First-principles data

AuBr2Cs2IRb2 in No. 65 was studied in rMS-RPBEl, where its energy relative to the composition-weighted average of Cs2Rb2AuBr3 and Cs2Rb2AuI3 in their Cmmm forms equals 8.182 meV/atom.